| crystal | space group | case | functional | remark | surface formation energy [J m-2] |
|---|---|---|---|---|---|
| Hf2LaKO6 | I-42m | (100) surface plane, thickness t = 11.4 Å | SevenNet-l3i5 (machine-learned potential) | - | 0.99 |
| arsenopyrite-type RuSbTe | P21/c | (001) surface, 12.1 Å film | r2SCAN | doubtful: it includes the strain energy of another functional's geometry | 1.01 |